Simulation summary

We ran r²SCAN+rVV10+SOC on C10H22MnN4O16P4 (P-1, no. 2) (at 5 GPa) and found that its net magnetic moment is 0.1 μB/atom.
When ZrCu2Sn intermetallic (P63/mmc, no. 194) (-3.6% biaxial strain in the (0001) plane) is calculated with DFT (r2SCAN), the strain normal to the (0001) plane is 3.517 %.
When the magnesium zinc selenide MgZnSe2 (R3m, no. 160) (+1.6% biaxial strain in the (10-10) plane) is calculated with SCAN, the computed band gap is 2.0 eV.
We ran DFT-PBEsol on Mn2MoN (R3m) (-2% biaxial strain in the (11-20) plane) and found that its volume is 10 Å³/atom.